{"formula": "AlBN2", "sg": "P3m1", "xc": "GGA-PBEsol", "conduction-band effective mass [m_0]": 0.49}
{"formula": "In3GaTe2S2", "sg": "P3m1, #156", "xc": "SCAN", "conduction-band effective mass [m_0]": 0.14}